Simulation summary

Formula & Space group & Method & Result \\
\hline
CrV$_{5}$(PO$_{4}$)$_{6}$ & P1 & DFT-HSE06 & size of the largest magnetic moment inside any chromium atomic sphere 2.40 μB; size of the largest magnetic moment inside any vanadium atomic sphere 1.58 μB \\
RbCr(CO3)2 & R-3 & DFT-HSE06 & size of the largest magnetic moment inside any chromium atomic sphere 2.48 μB \\
(NH$_{4}$)$_{2}$Mn(SO$_{4}$)F$_{3}$ & P2$_{1}$/c & DFT-HSE06 & size of the largest magnetic moment inside any manganese atomic sphere 3.24 μB \\
Cs$_{3}$PoF$_{8}$ & I$\bar{4}$2m & DFT-HSE06 & size of the largest magnetic moment inside any polonium atomic sphere 0.14 μB; size of the largest magnetic moment inside any fluorine atomic sphere 0.10 μB \\